Calculated properties

[r²SCAN] monoclinic Co8PdRu in P2/m, biaxially strained by -3% in the (010) plane: electronic density of states near the Fermi level (within about 0.2 eV) = 0.842 states/eV per atom, spin polarization near the Fermi level = -55.61 %, highest spin magnetic moment among all atomic sites = 1.992 μ_B
[revPBE] hexagonal Ge2Pd6Si in P-6, biaxially strained by +1% in the (0001) plane: electronic density of states near the Fermi level (within about 0.2 eV) = 0.218 states/eV per atom
[GGA-PBEsol] orthorhombic NiPtS2 in Pmmm, biaxially strained by +3% in the (001) plane (remark: doubtful): electronic density of states near the Fermi level (within about 0.2 eV) = 0.162 states/eV per atom, average band velocity magnitude at EF = 2.257 10⁵ m/s
[PBEsol+U] orthorhombic AuInO in Cmme (remark: doubtful): electronic density of states near the Fermi level (within about 0.2 eV) = 0.068 states/eV per atom